Simulation summary

With the study of a defect (r2SCAN, against HSE06's band edges), we obtain for P on S's site in Ga2SiS (space group I-42d) an E_form (mid-gap Fermi level, growth conditions favoring the defect) of 0.12 eV. With the study of a defect (r2SCAN+rVV10, against HSE06's band edges), we obtain for an interstitial hydrogen atom (H_i) in monoclinic Bi2Se3 (space group C2/m) an E_form (mid-gap Fermi level, growth conditions favoring the defect) of 0.56 eV. Calculations on substitutional phosphorus on the sulfur site (P_S) in tetragonal Cd3Mg2TeS4 (space group I-4m2) with the study of a defect (r2SCAN+rVV10, against HSE06's band edges, with one trapped carrier's self-interaction removed) yield an E_form (mid-gap Fermi level, growth conditions favoring the defect) of 0.98 eV and a formation energy of the defect on its preferred site (Fermi level at midgap, most favourable chemical potentials) of 0.98 eV. With the study of a defect (r2SCAN, against HSE06's band edges), we obtain for an interstitial fluorine atom (F_i) in InP an E_form (mid-gap Fermi level, growth conditions favoring the defect) of 1.00 eV and an energy to form the interstitial from its elemental reservoir at a mid-gap Fermi level of -2.48 eV. Calculations on an interstitial chlorine atom (Cl_i) in monoclinic AuO (space group C2/m) with the study of a defect (r2SCAN+rVV10, against HSE06's band edges) yield an E_form (mid-gap Fermi level, growth conditions favoring the defect) of 2.52 eV and an energy to form the interstitial from its elemental reservoir at a mid-gap Fermi level of 1.32 eV. With the study of a defect (r2SCAN+rVV10, against HSE06's band edges), we obtain for substitutional tin on the antimony site (Sn_Sb) in orthorhombic SbAsS3 (space group Pnma) an E_form (mid-gap Fermi level, growth conditions favoring the defect) of 0.29 eV. Calculations on Cu on Hg's site in HgZn3Te4 (space group Pmn21) with the study of a defect (r2SCAN+rVV10, against HSE06's band edges, with one trapped carrier's self-interaction removed) yield an E_form (mid-gap Fermi level, growth conditions favoring the defect) of -0.05 eV and a formation energy of the defect on its preferred site (Fermi level at midgap, most favourable chemical potentials) of -0.05 eV. Calculations on substitutional potassium on the strontium site (K_Sr) in orthorhombic SrO3 (space group Aea2) with the study of a defect (r2SCAN, against HSE06's band edges, with one trapped carrier's self-interaction removed) yield an E_form (mid-gap Fermi level, growth conditions favoring the defect) of -0.51 eV. With the study of a defect (r2SCAN, against HSE06's band edges), we obtain for an interstitial phosphorus atom (P_i) in orthorhombic InAgS2 an E_form (mid-gap Fermi level, growth conditions favoring the defect) of 2.07 eV and an energy to form the interstitial from its elemental reservoir at a mid-gap Fermi level of 2.02 eV. Calculations on an interstitial aluminum atom (Al_i) in ilmenite-type ZnGeO3 with the study of a defect (r2SCAN, against HSE06's band edges, with one trapped carrier's self-interaction removed) yield an E_form (mid-gap Fermi level, growth conditions favoring the defect) of 0.29 eV and an energy to form the interstitial from its elemental reservoir at a mid-gap Fermi level of -4.05 eV. With the study of a defect (r2SCAN+rVV10, against HSE06's band edges), we obtain for N vacancy in PbCN2 (space group Pnma) an E_form (mid-gap Fermi level, growth conditions favoring the defect) of 0.92 eV. Calculations on substitutional phosphorus on the sulfur site (P_S) in orthorhombic Ag3SbS4 (space group Pmn21) with the study of a defect (r2SCAN, against HSE06's band edges) yield an E_form (mid-gap Fermi level, growth conditions favoring the defect) of 3.05 eV. Calculations on substitutional boron on the silicon site (B_Si) in 8H-SiC (space group P63mc) with the study of a defect (r2SCAN, against HSE06's band edges, with one trapped carrier's self-interaction removed) yield an E_form (mid-gap Fermi level, growth conditions favoring the defect) of 1.64 eV. With the study of a defect (r2SCAN, against HSE06's band edges, with one trapped carrier's self-interaction removed), we obtain for substitutional zinc on the aluminum site (Zn_Al) in B1 AlN an E_form (mid-gap Fermi level, growth conditions favoring the defect) of 0.74 eV. Calculations on substitutional bismuth on the titanium site (Bi_Ti) in triclinic Ti6BaO13 (space group P-1) with the study of a defect (r2SCAN, against HSE06's band edges) yield an E_form (mid-gap Fermi level, growth conditions favoring the defect) of 1.76 eV. Calculations on F on O's site in ThOTe (space group P4/nmm) with the study of a defect (r2SCAN+rVV10, against HSE06's band edges) yield an E_form (mid-gap Fermi level, growth conditions favoring the defect) of -0.48 eV. Calculations on interstitial As in As2Te2S (space group R-3m) with the study of a defect (r2SCAN+rVV10, against HSE06's band edges) yield an E_form (mid-gap Fermi level, growth conditions favoring the defect) of 1.24 eV and an energy to form the interstitial from its elemental reservoir at a mid-gap Fermi level of 1.23 eV. Calculations on an interstitial copper atom (Cu_i) in orthorhombic Ga6La4O15 (space group Ima2) with the study of a defect (r2SCAN, against HSE06's band edges) yield an E_form (mid-gap Fermi level, growth conditions favoring the defect) of 1.35 eV and a Cu_i formation energy (E_F at midgap, elemental Cu reference) of 1.35 eV. Calculations on substitutional antimony on the germanium site (Sb_Ge) in trigonal GaGeO3 (space group P-31m) with the study of a defect (r2SCAN, against HSE06's band edges, with one trapped carrier's self-interaction removed) yield an E_form (mid-gap Fermi level, growth conditions favoring the defect) of 1.49 eV. Calculations on interstitial Ag in Bi2O2S (space group Pnnm) with the study of a defect (r2SCAN, against HSE06's band edges) yield an E_form (mid-gap Fermi level, growth conditions favoring the defect) of 0.99 eV and an energy to form the interstitial from its elemental reservoir at a mid-gap Fermi level of 0.99 eV. Calculations on substitutional sodium on the calcium site (Na_Ca) in orthorhombic Ga2Ca2O5 (space group Ima2) with the study of a defect (r2SCAN, against HSE06's band edges, with one trapped carrier's self-interaction removed) yield an E_form (mid-gap Fermi level, growth conditions favoring the defect) of 0.20 eV and a formation energy of the defect on its preferred site (Fermi level at midgap, most favourable chemical potentials) of 0.20 eV. Calculations on substitutional nickel on the indium site (Ni_In) in orthorhombic AlInN2 (space group Pna21) with the study of a defect (r2SCAN, against HSE06's band edges) yield an E_form (mid-gap Fermi level, growth conditions favoring the defect) of 2.83 eV and a formation energy of the defect on its preferred site (Fermi level at midgap, most favourable chemical potentials) of 2.83 eV. With the study of a defect (r2SCAN, against HSE06's band edges), we obtain for an interstitial aluminum atom (Al_i) in triclinic InZn3AgS5 (space group P1) an E_form (mid-gap Fermi level, growth conditions favoring the defect) of 3.49 eV and an energy to form the interstitial from its elemental reservoir at a mid-gap Fermi level of 1.22 eV. Calculations on substitutional nickel on the silver site (Ni_Ag) in wurtz-stannite CdAg2SiS4 with the study of a defect (r2SCAN, against HSE06's band edges) yield an E_form (mid-gap Fermi level, growth conditions favoring the defect) of 0.74 eV. With the study of a defect (r2SCAN, against HSE06's band edges), we obtain for an interstitial zinc atom (Zn_i) in beta-Y2Si2O7 an E_form (mid-gap Fermi level, growth conditions favoring the defect) of 2.19 eV and an energy to form the interstitial from its elemental reservoir at a mid-gap Fermi level of 2.19 eV. With the study of a defect (r2SCAN+rVV10, against HSE06's band edges), we obtain for an interstitial hydrogen atom (H_i) in cubic HgMg3Te4 (space group P-43m) an E_form (mid-gap Fermi level, growth conditions favoring the defect) of 1.55 eV. Calculations on an interstitial magnesium atom (Mg_i) in tetragonal SnHgCu2S4 (space group I-42m) with the study of a defect (r2SCAN, against HSE06's band edges) yield an E_form (mid-gap Fermi level, growth conditions favoring the defect) of 2.34 eV and an energy to form the interstitial from its elemental reservoir at a mid-gap Fermi level of -0.75 eV. With the study of a defect (r2SCAN, against HSE06's band edges), we obtain for an interstitial iron atom (Fe_i) in rhombohedral ScLa3O6 (space group R-3) an E_form (mid-gap Fermi level, growth conditions favoring the defect) of 2.05 eV and an energy to form the interstitial from its elemental reservoir at a mid-gap Fermi level of 2.05 eV. Calculations on Pb on Sn's site in Be2Sn2AsP3 (space group C2) with the study of a defect (r2SCAN, against HSE06's band edges) yield an E_form (mid-gap Fermi level, growth conditions favoring the defect) of 0.75 eV and a formation energy of the defect on its preferred site (Fermi level at midgap, most favourable chemical potentials) of 0.75 eV. Calculations on interstitial Se in In6MoO12 (space group R-3) with the study of a defect (r2SCAN, against HSE06's band edges, with one trapped carrier's self-interaction removed) yield an E_form (mid-gap Fermi level, growth conditions favoring the defect) of 0.82 eV and an energy to form the interstitial from its elemental reservoir at a mid-gap Fermi level of 0.82 eV. Calculations on an interstitial oxygen atom (O_i) in hexagonal WSe2 (space group P63/mmc) with the study of a defect (r2SCAN+rVV10, against HSE06's band edges) yield an E_form (mid-gap Fermi level, growth conditions favoring the defect) of 2.18 eV and an energy to form the interstitial from its elemental reservoir at a mid-gap Fermi level of -0.32 eV. Calculations on an interstitial sulfur atom (S_i) in monoclinic SnAg2Se3 (space group Cc) with the study of a defect (r2SCAN+rVV10, against HSE06's band edges) yield an E_form (mid-gap Fermi level, growth conditions favoring the defect) of 0.90 eV and an energy to form the interstitial from its elemental reservoir at a mid-gap Fermi level of 0.73 eV.